Computed values

CoVGe (F-43m, no. 216) by WC (remark: without LO-TO splitting) => top zone-centre optical mode 294 cm⁻¹
AuCu3-type Al3Pu, (001) in-plane biaxial strain of +3% by PBEsol => average DOS within approximately ±0.4 eV of the Fermi level 1.132 states/eV per atom, maximum zone-centre vibrational frequency of the computational cell 279.8 cm⁻¹, energy relative to the unstrained structure 17.63 meV per atom, mean in-plane stress σ_∥ (positive = tensile) 4.652 GPa
AsSO (I4/mmm, no. 139) by PBEsol => E_form -0.48 eV/atom
C6H22Br4N2Sn (P-1), at 3 GPa by r2SCAN+D3(BJ) => theoretical smallest direct gap 4.629 eV
C3H3BrN2S3 (P2_1/m, no. 11), (001) in-plane biaxial strain of -1.5% by r2SCAN+rVV10 => cell volume per atom 15.7 Å^3/atom
In4SiO8 (C2/m, no. 12) by SevenNet-0 (machine-learned potential) => lowest optical-branch frequency at the BZ center (negative for an imaginary mode) -282.8 cm⁻¹
PbHfSn2O6 (R3, no. 146) by r2SCAN+rVV10 => m_e* 1.72 m_0
Sn2GaAu2 (Cmc2_1, no. 36), uniaxial strain ε = +1.2% along [010] by r2SCAN => average DOS within approximately ±0.2 eV of the Fermi level 0.246 states/eV per atom, energy relative to the unstrained structure 0.799 meV per atom, applied uniaxial stress (σ > 0 for tension) 0.800 GPa
InTlIr4U4 (P4/m, no. 83) by PBEsol => average DOS within approximately ±0.2 eV of the Fermi level 2.006 states/eV per atom, electron spin polarization in an energy window around E_F 41.95 %, largest on-site spin moment 0.584 μ_B
COS (R3m) by HSE06+BSE => binding energy of the lowest Q = 0 exciton 4.183 eV, energy of the first bright exciton 4.900 eV
Al2Se5 (C2/m, no. 12) by LDA => harmonic mean of the directional hole effective masses 0.758 m_0
SrAuSn2 (Cmcm) by AM05 (remark: doubtful: it includes the strain energy of another functional's geometry) => E_form -0.56 eV/atom